First-principles data

- pair of neutral F and S atoms in vacuum, unrestricted formalism, lowest electronic state obtained: scalar-relativistic r2SCAN expectation value of S² (0.1 Å apart) 0.75, expectation value of S² (0.125 Å apart) 0.75, expectation value of S² (0.15 Å apart) 0.75, expectation value of S² (0.2 Å apart) 0.75, expectation value of S² (0.25 Å apart) 0.75, expectation value of S² (0.3 Å apart) 0.75
- pair of neutral H and Br atoms in vacuum, unrestricted formalism, lowest electronic state obtained: scalar-relativistic r2SCAN expectation value of S² (1.2 Å apart) 0.00
- pair of neutral V and Xe atoms in vacuum, unrestricted formalism, lowest electronic state obtained: scalar-relativistic r2SCAN expectation value of S² (2.2 Å apart) 8.76, expectation value of S² (2.4 Å apart) 8.75, expectation value of S² (2.6 Å apart) 8.75, expectation value of S² (2.8 Å apart) 8.75, expectation value of S² (3 Å apart) 8.75
- pair of neutral K and Y atoms in vacuum, unrestricted formalism, lowest electronic state obtained: scalar-relativistic r2SCAN expectation value of S² (1.2 Å apart) 1.00, expectation value of S² (1.3 Å apart) 1.01, expectation value of S² (1.4 Å apart) 2.11, expectation value of S² (1.5 Å apart) 2.01, expectation value of S² (1.6 Å apart) 2.01, expectation value of S² (1.8 Å apart) 2.04
- pair of neutral Ti and Co atoms in vacuum, unrestricted formalism, lowest electronic state obtained: scalar-relativistic r2SCAN expectation value of S² (0.2 Å apart) 8.77, expectation value of S² (0.25 Å apart) 0.75, expectation value of S² (0.3 Å apart) 0.76, expectation value of S² (0.35 Å apart) 0.76, expectation value of S² (0.4 Å apart) 0.76, expectation value of S² (0.45 Å apart) 3.75
- pair of neutral He and Ga atoms in vacuum, unrestricted formalism, lowest electronic state obtained: scalar-relativistic r2SCAN expectation value of S² (0.3 Å apart) 3.75, expectation value of S² (0.35 Å apart) 3.75, expectation value of S² (0.4 Å apart) 3.75, expectation value of S² (0.45 Å apart) 3.75, expectation value of S² (0.5 Å apart) 3.75, expectation value of S² (0.6 Å apart) 0.76
- an isolated pair of neutral As and Pd atoms, lowest electronic state found, spin-unrestricted: scalar-relativistic r2SCAN expectation value of S² (2.2 Å apart) 3.76
- pair of neutral O and Fe atoms in vacuum, unrestricted formalism, lowest electronic state obtained: scalar-relativistic r2SCAN expectation value of S² (0.4 Å apart) 2.10, expectation value of S² (0.45 Å apart) 2.01, expectation value of S² (0.5 Å apart) 2.00, expectation value of S² (0.6 Å apart) 2.00, expectation value of S² (0.7 Å apart) 2.00, expectation value of S² (0.8 Å apart) 2.00
- pair of neutral Li and Zr atoms in vacuum, unrestricted formalism, lowest electronic state obtained: scalar-relativistic r2SCAN expectation value of S² (2.4 Å apart) 3.84
- pair of neutral Si and Cl atoms in vacuum, unrestricted formalism, lowest electronic state obtained: scalar-relativistic r2SCAN expectation value of S² (0.9 Å apart) 0.78, expectation value of S² (1 Å apart) 0.77, expectation value of S² (1.1 Å apart) 0.76, expectation value of S² (1.2 Å apart) 0.76, expectation value of S² (1.3 Å apart) 0.76, expectation value of S² (1.4 Å apart) 0.76
- pair of neutral W and Hg atoms in vacuum, unrestricted formalism, lowest electronic state obtained: scalar-relativistic r2SCAN expectation value of S² (1 Å apart) 6.01, expectation value of S² (1.1 Å apart) 6.01, expectation value of S² (1.2 Å apart) 6.01, expectation value of S² (1.3 Å apart) 6.01, expectation value of S² (1.4 Å apart) 6.01, expectation value of S² (1.5 Å apart) 6.13
- pair of neutral Cr and In atoms in vacuum, unrestricted formalism, lowest electronic state obtained: scalar-relativistic r2SCAN expectation value of S² (2 Å apart) 9.32, expectation value of S² (2.2 Å apart) 9.44, expectation value of S² (2.4 Å apart) 8.83, expectation value of S² (2.6 Å apart) 8.91